First-principles data

Task: estimate the GGA-PBEsol result for diffusion of silicon along the Σ5 (310)[001] symmetrical tilt grain boundary in body-centered cubic molybdenum (remark: the same calculation in r2SCAN missed its lab check).
Answer: segregation energy relative to the most stable site in bulk Mo (negative = favourable) -0.48 eV